Within DFT (PBEsol), TaNb2Mo3 (Amm2) is found to have a K_0 of 234 GPa.
Co2MnVTa2 (C2/m) was studied in DFT (PBEsol), where its lowest ω_opt(Γ) (< 0 if imaginary) equals 116.7 cm-1.
GaAl4As2Bi3 (I-4m2) was studied in r2SCAN meta-GGA, where its directionally averaged hole effective mass (harmonic mean) equals 0.068 m_0, its modulus of rigidity (Hill average) equals 31.78 GPa, its E_Hill equals 79.76 GPa, its elastic stiffness coefficient c11 equals 103.7 GPa and its elastic stiffness coefficient c12 equals 19.82 GPa.
Within DFT-LDA, ordered AlP0.4As0.6 (I-4m2) (+2% biaxial strain in the (110) plane) is found to have a calculated bandgap energy of 1.2 eV.
ZnFeY2C (P4/mmm) (+3.6% uniaxial strain along [110]) was studied in PET-OMat-S (machine-learned potential), where its lowest ω_opt(Γ) (< 0 if imaginary) equals 34.36 cm-1.
Y3RuAu2 (P4/mmm) was studied in DFT (PBEsol), where its calculated bandgap energy equals 0.0 eV.
Be2CuAlTe4 (I-42m) was studied in r2SCAN meta-GGA, where its static relative permittivity equals 9.
PtRhMo2 (Pmmm) was studied in DFT (PBEsol), where its ΔH_f equals -0.3 eV/atom.